With DFT-PBEsol, we obtain for KNaTaNbO6 (R3m) (remark: doubtful) an orientationally averaged effective hole mass (harmonic average) of 1.572 m0.
With PBE+D3(BJ), we obtain for a 2D sheet of rhombohedral bismuth(III) iodide (R-3) (4 layers) a mean nearest-neighbor separation of 3.091 angstrom, a thickness t measured between outermost atomic centres of 24.31 angstrom and a mean spacing of neighbouring layers of 6.890 angstrom.
Calculations on the (001) face of AgCu₂Sn (Cmcm) (6.6 Å film) with DFT-PBEsol yield a mean nearest-neighbor separation of 2.681 angstrom, a distance between the top and bottom atomic planes of the slab of 4.724 angstrom and a min. internuclear distance of 2.605 angstrom.
Calculations on the (101) face of CoTa₂ (I4/mcm) (5.8 Å film) with DFT-PBE yield a WF of 4.21 eV.
With RPBE, we obtain for Ti-site Bi in GeO₄Ti (Pnc2) (1 in 4) (remark: doubtful: it includes the strain energy of another functional's geometry) an energy of substitution of 7.23 eV.
With DFT-PBE, we obtain for NiFe (R-3m) a unit cell dimension a of 2.516 angstrom, a cell parameter along the c axis of 12.39 angstrom, a volumetric mass density of 8.399 g/cm³, a mean nearest-neighbor separation of 2.516 angstrom and a min. internuclear distance of 2.516 angstrom. When NiFe (tetrataenite, P4/mmm) is measured, the density is 8.28 g/cm³.
Calculations on ordered YScIn₀.₅Ga₀.₅N₃ (C2) with MACE-MPA-0 (machine-learned potential) yield a ΔHf of -1.11 eV per atom.
Calculations on the (110) face of rutile tungsten(IV) oxide (3.5 Å film) with DFT-PBE yield an E_surf of 1.41 J/m2.